DFT results

Compound, Case, Method, Remark, O 1s BE shift (initial state only) vs. mean O BE of the defect-free film [eV], "O 1s binding energy shift without final-state effects, relative to the same atom in the absence of the defect [eV]"
amorphous InGaZnO4 (cooled at 270 K/ps), "O atom (bonded to 1 In and 2 Ga; to 1 In, 2 Ga and 1 Zn without the defect; 3.32 Å from the defect) at an O vacancy holding one H (charge -1; as H on metal; the missing O was bonded to 1 In, 1 Ga and 2 Zn; nearest metals Ga at 1.9 Å, In at 2.2 Å, Zn at 2.2 Å, Zn at 2.7 Å and Zn at 3.6 Å)", DFT-r2SCAN, "not checked against measurements; a learned potential made the glass; it may ionize in a larger cell; metals trap two of the electrons, and in HSE06 such forms are almost never as stable as charge +1; without the cell's charged background, about 0.2 eV higher per unit of positive charge; with the core hole its sign may differ", 0.01, -0.13